Simulation summary

| compound | space group | case | theory | calculated energy gap [eV] | observed |
|---|---|---|---|---|---|
| beta-MoGe2 | I4/mmm | +2.4% biaxial strain in the (100) plane, other dimensions held | HSE06 | 0.0 | unstrained MoGe2 (phase not stated): band gap = 0 eV (metallic, no gap) |
| CuMnO<sub>2</sub> | #2 | under uniaxial strain of +2% in the [100] direction | vdW-DF2 | 0.6 | - |
| BaCrF<sub>6</sub> | #225 | at the lattice parameters of SrCrF<sub>6</sub> | SCAN+rVV10 | 0.0 | - |
| PbZnSSe | #186 | - | B3PW91 | 2.3 | - |